A (100)-oriented surface of Au4 Nb1 (I4/m, no. 87) (9.6 Å thin film) was studied in MS-PBEl (remark: doubtful: it includes the strain energy of another functional's geometry), where its specific surface energy equals 1.63 J/m².

A (001)-oriented surface of In1 La3 Sn3 (C2/m, no. 12) (14.7 Å thin film) was studied in r²SCAN+D3(BJ), where its specific surface energy equals 0.93 J/m².

Within SevenNet-l3i5 (machine-learned potential), a (001)-oriented surface of Ce1 Ru1 Sn1 (C2/m, no. 12) (19.2 Å thin film) is found to have a specific surface energy of 0.93 J/m².

A (100)-oriented surface of Ir2 Pd1 Si2 (P4/mbm, no. 127) (17.5 Å thin film) was studied in HSEsol+SOC (remark: doubtful: it includes the strain energy of another functional's geometry), where its specific surface energy equals 2.51 J/m².

A (110)-oriented surface of Cu1 Pd2 Ta1 (P4/mmm, no. 123) (10.0 Å thin film) was studied in HSE06 (remark: doubtful: it includes the strain energy of another functional's geometry), where its specific surface energy equals 1.88 J/m².

Within PBEsol, a (110)-oriented surface of Mn1 Ni2 Zn1 (Fm3̄m, no. 225) (4.0 Å thin film) is found to have a specific surface energy of 1.93 J/m².

Within optB86b-vdW, a (101̄0)-oriented surface of Hf1 P2 Sc1 (R3̄m, no. 166) (6.4 Å thin film) (remark: doubtful: it includes the strain energy of another functional's geometry) is found to have a specific surface energy of 2.29 J/m².

The (110) surface of RhGaSb (F-43m) (6.5 Å film) was studied in PET-OMat-S (machine-learned potential), where its specific surface energy equals 0.75 J/m².